DFT results

We ran PBEsol on a (11-20)-oriented SnSiGe2 surface [R3m] (slab thickness 4.1 Å, H-passivated) and found that its valence band maximum below the vacuum level is 4.94 eV. When a (11-20)-oriented InZnScO4 surface [R3m] (6.8 Å thick layer) is calculated with MACE-MPA-0 (machine-learned potential), the surface energy σ is 0.98 J m⁻². When a thin film exposing the (110) face of WGeSi (≈9 Å thick, Ge → Pt substitution at the outermost Ge sites) is calculated with LDA, the electronic density of states near the Fermi level (within about 0.2 eV) is 0.635 states/eV per atom. When the (100) surface of Ga2PAs [P-4m2] (17.7 Å film) is calculated with GLLB-SC, the calculated lowest direct band-gap energy E_dir is 1.990 eV. In experiments on GaP0.5As0.5 (alloy, F-43m), the smallest direct gap is 2.04 eV (polycrystal, 1e+17 carriers per cm³, 300 K, electroreflectance).